Q: What does one-shot HSE06 on r2SCAN+rVV10 orbitals and geometries give for a substrate-free ZrO<sub>2</sub> film 6 cation layers thick, cut parallel to the (101) plane of the tetragonal P42/nmc crystal (surface co-doped with 1 La for Zr and 1 F for O per 45 Å² cell (outermost cation layer), clean, cell for indices 3.6 × 3.6 × 5.2 Å) (remark: not checked against measurements)?
A: The solution energy (taking up hexagonal La2O3 and HF and giving off monoclinic ZrO2 and H2O) is -2.759 eV per La.

Task: estimate the LDA on r2SCAN+rVV10 geometries result for a freestanding Hf<sub>0.5</sub>Zr<sub>0.5</sub>O<sub>2</sub> membrane with (001) faces and 6 cation layers, derived from the antipolar orthorhombic Pbca polymorph (indexed on a 10.0 × 5.2 × 5.1 Å cell, Hf and Zr in alternate planes, bare, doped with 1 La for Hf and 1 interstitial H per 53 Å² cell, dopants in the second cation layer) (remark: not checked against measurements).
Answer: solution energy (taking up hexagonal La2O3 and H2O and giving off monoclinic HfO2) -0.774 eV per La and change on doping in the vacuum-level step (face near the dopants minus far face) -0.04 eV